First-principles data

| Crystal | Theory | Remark | Result |
|---|---|---|---|
| V_O in a-Ga-Zn-O (Ga:Zn = 5:1) | HISS | a learned potential made the glass; not checked against measurements | standard deviation over samples of the transition level (+2/0, between each charge's most stable site) 0.18 eV |
| H at an interstitial site in low-density amorphous InGaZnO4, ρ = 5.53 g cm⁻³ | HISS | a learned potential made the glass; not checked against measurements; some of its traps are shallow in r2SCAN, and may ionise in a larger cell | standard deviation over samples of the transition level (+1/-1, between each charge's most stable site) 0.11 eV |
| V_O in a-In-Ga-Zn-O (In:Ga:Zn = 1:1:4) | DD-PBE0 | a learned potential made the glass; not checked against measurements | standard deviation over samples of the transition level (+2/0, between each charge's most stable site) 0.17 eV |
| V_O in a-In-Ga-Zn-O (In:Ga:Zn = 1:1:2) | HSE06 | a learned potential made the glass; not checked against measurements; the RPA puts such levels lower in energy | standard deviation over samples of the transition level (+2/0, between each charge's most stable site) 0.15 eV |
| an O vacancy in amorphous Ga2O3 | HSE06 | a learned potential made the glass; not checked against measurements; the RPA puts such levels lower in energy | standard deviation over samples of the transition level (+2/0, between each charge's most stable site) 0.16 eV |
| H_i in a-In-Zn-O (In:Zn = 1:1) | DD-PBE0 | a learned potential made the glass; not checked against measurements | standard deviation over samples of the transition level (+1/-1, between each charge's most stable site, counting only the hydride at -1) 0.13 eV |
| V_O in a-In-Ga-Zn-O (In:Ga:Zn = 1:2:1) | DD-PBE0 | a learned potential made the glass; not checked against measurements | standard deviation over samples of the transition level (+2/0, between each charge's most stable site) 0.19 eV |
| interstitial H in amorphous In-Ga-Zn-O with an In:Ga:Zn atomic ratio of 5:1:6 | HSE06 | a learned potential made the glass; not checked against measurements; the RPA puts such levels lower in energy | standard deviation over samples of the transition level (+1/-1, between each charge's most stable site, counting only the hydride at -1) 0.11 eV |
| interstitial H in amorphous In-Ga oxide (In:Ga = 3:1) | DD-PBE0 | a learned potential made the glass; not checked against measurements | standard deviation over samples of the transition level (+1/-1, between each charge's most stable site, counting only the hydride at -1) 0.14 eV |
| interstitial H in amorphous Ga-Zn oxide (Ga:Zn = 1:5) | HSE06 (relaxed in HSE06) | a learned potential made the glass; not checked against measurements; the RPA puts such levels lower in energy | standard deviation over samples of the transition level (+1/-1, between each charge's most stable site, counting only the hydride at -1) 0.16 eV |
| interstitial H in amorphous In-Ga-Zn-O with an In:Ga:Zn atomic ratio of 3:2:1 | HISS | a learned potential made the glass; not checked against measurements | standard deviation over samples of the transition level (+1/-1, between each charge's most stable site, counting only the hydride at -1) 0.14 eV |
| V_O in a-In-Ga-Zn-O (In:Ga:Zn = 1:3:6) | DD-PBE0 | a learned potential made the glass; not checked against measurements | standard deviation over samples of the transition level (+2/0, between each charge's most stable site) 0.12 eV |
| interstitial H in amorphous In-Ga-Zn oxide (In:Ga:Zn = 3:1:1) | HSE06 | a learned potential made the glass; not checked against measurements; the RPA puts such levels lower in energy | standard deviation over samples of the transition level (+1/-1, between each charge's most stable site, counting only the hydride at -1) 0.10 eV |